Calculations on Rh in Fm-3m with PBEsol on rescaled r²SCAN geometries (remark: not checked against measurements) yield a bulk Sharvin conductance per unit area in the [001] direction at 300 K of 2.39 ×10¹⁵ S/m².

Calculations on NbP in I4₁md with RPBE on rescaled r²SCAN geometries (remark: not checked against measurements) yield a bulk Sharvin conductance per unit area in the [100] direction at 300 K of 0.0620 ×10¹⁵ S/m².